Computed values

Ni3Si [Pm-3m], Pt on Si's site
functional: optB86b-vdW on r2SCAN geometries
remark: not checked against measurements
heat of solution of platinum (references: bulk Pt and bulk Si): 2.52 eV

a-HfAl$_2$O$_5$, one Ne atom, most stable site in a single supercell, center 2.25 Å from the nearest unperturbed host atom, shortest guest–host distance d(Ne–O) = 2.41 Å
functional: r2SCAN on r2SCAN+rVV10 geometries
remark: not checked against measurements; a learned potential made the glass
ΔE$_{sol}$ (free gas → dissolved state, negative if exothermic): 0.66 eV

K_i in amorphous Ta$_{50}$Si$_{20}$N$_{30}$, initially placed in the largest voids and relaxed, averaged over sites
functional: PBEsol on r2SCAN geometries
remark: not checked against measurements; a learned potential made the glass
solution energy with bulk potassium as the reference state: 3.18 eV

Ta$_5$N$_6$ [P6$_3$/mcm], $\mathrm{Ca_{i}}$ center
functional: optB86b-vdW on r2SCAN geometries
remark: not checked against measurements
E$_{sol}$(Ca) vs. bulk Ca: -0.26 eV